DFT results

When substitutional Bi on the Sc site in Sc2AsSe (P6_3/mmc) (doped with 6.25% bismuth) is calculated with r²SCAN, the lattice constant a is 3.872 Å, the lattice constant c is 13.01 Å, the mean distance from the doped site to its 6 nearest neighbours is 2.912 Å and the change in volume per atom is 2.338 %.